{"compound": "amorphous indium gallium oxide with an atomic In:Ga ratio of 1:5", "system": "In atom (neighbours O at 2.08, 2.10, 2.15, 2.23 and 2.25 Å; nearest metal Ga at 3.08 Å; 3.14 Å from the defect) at interstitial H (charge 0; as H on metal; nearest metals Ga at 2.2 Å, Ga at 2.9 Å, In at 3.1 Å, Ga at 3.3 Å and Ga at 3.3 Å)", "method": "LAK on r2SCAN geometries", "remark": "a learned potential made the glass; the structure isn't a minimum in HSE06; the isotropic part lacks core polarization; this form is never the stable one in HSE06", "A_iso(¹¹⁵In) [MHz]": -23.1, "smallest-magnitude eigenvalue of the In-115 hyperfine matrix [MHz]": -22.3, "principal ¹¹⁵In hyperfine coupling constant of intermediate magnitude [MHz]": -23.0, "largest-magnitude eigenvalue of the In-115 hyperfine matrix [MHz]": -23.9}
{"compound": "amorphous InGaZnO4 (cooled at 270 K/ps)", "system": "In atom (neighbours O at 2.04, 2.09, 2.12 and 2.20 Å; nearest metal Ga at 3.26 Å; 2.16 Å from the defect) with the most spin in its sphere at an O vacancy (charge +1; the missing O was bonded to 2 In and 2 Zn; nearest metals Zn at 1.9 Å, In at 2.2 Å, In at 2.3 Å, Zn at 2.5 Å and Zn at 3.2 Å)", "method": "r2SCAN", "remark": "not checked against measurements; a learned potential made the glass; this method's Ga and In couplings were 30 to 70% too small in two measured radicals; the isotropic part lacks core polarization; this form is never the stable one in HSE06", "A_iso(¹¹⁵In) [MHz]": 1565, "smallest-magnitude eigenvalue of the In-115 hyperfine matrix [MHz]": 1528, "principal ¹¹⁵In hyperfine coupling constant of intermediate magnitude [MHz]": 1531, "largest-magnitude eigenvalue of the In-115 hyperfine matrix [MHz]": 1635}
{"compound": "a-InGaZnO (In:Ga:Zn = 1:4:1)", "system": "In atom (neighbours O at 2.03, 2.05, 2.08, 2.34 and 2.42 Å; nearest metal Ga at 3.02 Å; 4.96 Å from the defect) at an O vacancy (charge +1; the missing O was bonded to 1 Ga and 2 Zn; nearest metals Ga at 1.8 Å, Zn at 2.0 Å, Zn at 2.3 Å, Ga at 3.2 Å and Ga at 3.5 Å)", "method": "LAK on r2SCAN geometries", "remark": "not checked against measurements; a learned potential made the glass; the isotropic part lacks core polarization; this form is never the stable one in HSE06", "A_iso(¹¹⁵In) [MHz]": 147, "smallest-magnitude eigenvalue of the In-115 hyperfine matrix [MHz]": 144, "principal ¹¹⁵In hyperfine coupling constant of intermediate magnitude [MHz]": 144, "largest-magnitude eigenvalue of the In-115 hyperfine matrix [MHz]": 154}
{"compound": "a-InGaZnO (In:Ga:Zn = 3:2:1)", "system": "In atom (neighbours O at 2.08, 2.10, 2.17, 2.18 and 2.29 Å; nearest metal In at 3.20 Å; 2.25 Å from the defect) at an O vacancy (charge +1; the missing O was bonded to 3 In and 1 Ga; nearest metals Ga at 1.8 Å, In at 2.3 Å, In at 2.6 Å, In at 2.7 Å and In at 3.7 Å)", "method": "LAK on r2SCAN geometries", "remark": "not checked against measurements; a learned potential made the glass; the isotropic part lacks core polarization; this form is never the stable one in HSE06", "A_iso(¹¹⁵In) [MHz]": 475, "smallest-magnitude eigenvalue of the In-115 hyperfine matrix [MHz]": 454, "principal ¹¹⁵In hyperfine coupling constant of intermediate magnitude [MHz]": 456, "largest-magnitude eigenvalue of the In-115 hyperfine matrix [MHz]": 514}
{"compound": "a-InGaZnO (In:Ga:Zn = 3:1:1)", "system": "In atom (neighbours O at 2.12, 2.12, 2.13, 2.19 and 2.27 Å; nearest metal In at 3.10 Å; 4.94 Å from the defect) at an O vacancy (charge +1; the missing O was bonded to 2 In, 1 Ga and 1 Zn; nearest metals Ga at 1.9 Å, In at 2.4 Å, In at 2.5 Å, Zn at 2.5 Å and In at 3.6 Å)", "method": "r2SCAN", "remark": "not checked against measurements; a learned potential made the glass; it may ionize in a larger cell; this method's Ga and In couplings were 30 to 70% too small in two measured radicals; the isotropic part lacks core polarization; this form is never the stable one in HSE06", "A_iso(¹¹⁵In) [MHz]": 276, "smallest-magnitude eigenvalue of the In-115 hyperfine matrix [MHz]": 273, "principal ¹¹⁵In hyperfine coupling constant of intermediate magnitude [MHz]": 274, "largest-magnitude eigenvalue of the In-115 hyperfine matrix [MHz]": 280}
{"compound": "amorphous indium gallium oxide with an atomic In:Ga ratio of 1:2", "system": "In atom (neighbours O at 2.14, 2.17, 2.18, 2.19, 2.24 and 2.32 Å; nearest metal Ga at 3.10 Å; 4.77 Å from the defect) at an O vacancy holding one H (charge 0; as H on metal; the missing O was bonded to 2 In and 1 Ga; nearest metals Ga at 1.6 Å, In at 2.2 Å, In at 2.7 Å, Ga at 3.1 Å and Ga at 3.4 Å)", "method": "LAK on r2SCAN geometries", "remark": "not checked against measurements; a learned potential made the glass; the isotropic part lacks core polarization; this form is never the stable one in HSE06", "A_iso(¹¹⁵In) [MHz]": 91.0, "smallest-magnitude eigenvalue of the In-115 hyperfine matrix [MHz]": 88.0, "principal ¹¹⁵In hyperfine coupling constant of intermediate magnitude [MHz]": 88.0, "largest-magnitude eigenvalue of the In-115 hyperfine matrix [MHz]": 97.0}
{"compound": "amorphous In-Ga-Zn oxide (In:Ga:Zn = 3:1:2)", "system": "In atom (neighbours O at 2.04, 2.07, 2.07, 2.19 and 2.39 Å; nearest metal Ga at 2.89 Å; 4.41 Å from the defect) at an O vacancy holding two H (charge +1; as two H on metals; the missing O was bonded to 2 In, 1 Ga and 1 Zn; nearest metals In at 2.1 Å, In at 2.1 Å, Ga at 2.3 Å, Zn at 2.8 Å and Ga at 3.3 Å)", "method": "r2SCAN", "remark": "a learned potential made the glass; this method's Ga and In couplings were 30 to 70% too small in two measured radicals; the isotropic part lacks core polarization; this form is never the stable one in HSE06", "A_iso(¹¹⁵In) [MHz]": 57.2, "smallest-magnitude eigenvalue of the In-115 hyperfine matrix [MHz]": 52.3, "principal ¹¹⁵In hyperfine coupling constant of intermediate magnitude [MHz]": 52.8, "largest-magnitude eigenvalue of the In-115 hyperfine matrix [MHz]": 66.6}
{"compound": "a-InGaZnO (In:Ga:Zn = 1:3:2)", "system": "In atom (neighbours O at 2.06, 2.06, 2.07, 2.23 and 2.38 Å; nearest metal Ga at 3.05 Å; 3.43 Å from the defect) at an O vacancy (charge +1; the missing O was bonded to 1 In, 1 Ga and 1 Zn; nearest metals Ga at 1.7 Å, Zn at 2.0 Å, In at 2.5 Å, Ga at 3.1 Å and In at 3.4 Å)", "method": "r2SCAN", "remark": "not checked against measurements; a learned potential made the glass; this method's Ga and In couplings were 30 to 70% too small in two measured radicals; the isotropic part lacks core polarization; this form is never the stable one in HSE06", "A_iso(¹¹⁵In) [MHz]": -28.3, "smallest-magnitude eigenvalue of the In-115 hyperfine matrix [MHz]": -26.6, "principal ¹¹⁵In hyperfine coupling constant of intermediate magnitude [MHz]": -29.0, "largest-magnitude eigenvalue of the In-115 hyperfine matrix [MHz]": -29.4}